## Pt5Cu4 (I4/mmm, tetragonal)
MACE-MPA-0 (machine-learned potential) results
modulus of rigidity (Hill average): 60.92 GPa
aggregate Young's modulus Y (VRH): 165.4 GPa
C11: 316.0 GPa
C12: 114.2 GPa
C13: 165.5 GPa
C33: 225.6 GPa

## La2Y3Bi4Sb (Imm2)
MACE-MPA-0 (machine-learned potential) results
modulus of rigidity (Hill average): 28.52 GPa
aggregate Young's modulus Y (VRH): 71.77 GPa
highest Γ-point phonon frequency of the simulation cell: 140.2 1/cm
mixing energy relative to La5Bi4Sb and Y5Bi4Sb in the Immm structure: 14.29 meV/atom
VRH Poisson's ratio: 0.258
isotropic aggregate VP: 3.432 km/s